Calculated properties

compound; space group; theory; bulk modulus B [GPa]; lab value
MgMo2CN2; #194; DFT (PBEsol); 293; -
YHg2; #191; DFT (r2SCAN); 74; -
CsCuTeS3; P213; r2SCAN+rVV10; 13; -
Ag2BiNi2V3O12; #142; r2SCAN+U; 118; -
chalcopyrite BeGeAs2; -; r2SCAN+rVV10; 79; -
Ta3V3C; Fd-3m; DFT (r2SCAN); 230; -
Tb2MgCu6Al9; P6/mmm; DFT (PBEsol); 106; -
thallium antimony disulfide; #2; DFT (r2SCAN); 18; -
Ni5Te4; Pmm2; DFT (r2SCAN); 60; -
HfNb7Mo4; P-3m1; DFT (PBEsol); 203; -
Ti4Ge2N7; #160; DFT (r2SCAN); 170; -
BiSbSeS3; #12; r2SCAN+rVV10; 33; -
K2HfReO6; #225; r2SCAN+rVV10; 195; -
Li2TiO3; Immm; r2SCAN+U; 136; -
ordered Hg0.75Zn0.25S; #152; r2SCAN+rVV10; 40; -
Cs3Cu5O4; #14; r2SCAN+U; 23; -
triclinic WO3; P-1; r2SCAN+U; 44; WO3 (P21/c): bulk modulus = 27 GPa
BiCoO(PO4); #14; r2SCAN+U; 89; -
CsNaV2O6; #15; DFT (r2SCAN); 30; -
diantimony tritelluride; #62; r2SCAN+rVV10; 26; Sb2Te3 (R-3m): bulk modulus = 44.8 GPa (single crystal)
VMoTe2Cl6O3F7; #6; r2SCAN+rVV10; 21; -
LiTiRhSi; F-43m; DFT (r2SCAN); 165; -
TiWMoO8; #4; r2SCAN+rVV10; 93; -
La2Y5Ac4ScO18; #14; DFT (r2SCAN); 143; -
BaW6O12; R-3; DFT (r2SCAN); 123; -
Li2VHO2; P-3m1; DFT (r2SCAN); 89; -
Pb2HfSe4; #55; r2SCAN+rVV10; 35; -
LiFe2CrRh2O8; P43212; r2SCAN+U; 186; -
YSc2ON2; #156; DFT (r2SCAN); 184; -
NiGaO2; #11; DFT (r2SCAN); 171; -
Ba2SiSb4; I-42d; DFT (r2SCAN); 34; -
hexagonal YGaO3; #185; DFT (r2SCAN); 174; -